formula; system; functional; remark; quadrupole coupling C_Q of ¹⁷O [MHz]
amorphous InGaZnO4 of low density (5.53 g/cm³); O atom (bonded to 2 In and 2 Ga at 1.87 to 2.34 Å), defect-free, quenched sample 2; LAK on r²SCAN geometries; "such values missed their lab check; a learned potential made the glass"; 2.69